Simulation summary

compound	case	functional	remark	distance from O to its nearest bonded Al neighbour [angstrom]	longest O-Al bond distance [angstrom]
amorphous Al2O3 surface with F at an areal density of 7.2 atoms/nm²	surface O atom (bonded to 2 Al; 1.9 Å below the adsorbate-free surface's top heavy atom) beside intact adsorbed InMe3, coverage 0.90 per nm²	r2SCAN+rVV10	one small patch, and a learned potential made the glass; the surface is metastable, as it has a lower form; at best metastable, as a reacted form is lower; a bond of the surface opens	1.70	1.71